1. ordered Al₂Te₂.₅S₀.₅ [Cm]: DFT-PBEsol mean atomic volume 32 Å3/atom
2. VIn15 [Immm], close pair: DFT (r2SCAN) electronic DOS in a window of about ±0.4 eV centered on the Fermi energy 0.467 states/eV per atom, DOS spin polarization near E_F 8.12 %, net μ_spin per cell 6.143 Bohr magnetons, maximum local spin moment 2.989 Bohr magnetons